Formula & Symmetry & Theory & Volume [Å³/atom] \\
\hline
K$_{2}$Zn$_{2}$ZrOS$_{4}$ & C2/m & r2SCAN meta-GGA & 21.1 \\